{"formula": "initially clean Mo(110) with 3.6 Br atoms added per nm²", "case": "recoil ejection of MoBr from the surface, 9.744 eV outward recoil normal to the surface applied to all of MoBr including shared ligands, one trajectory, 10 Mo-Mo and 2 Br-Mo bonds to the surface, Mo 2.07 Å below the highest atom, A = 0.84 nm², T = 0 K", "xc": "r2SCAN molecular dynamics", "maximum displacement magnitude among slab atoms when the MoBr has just cleared the surface [Å]": 0.26}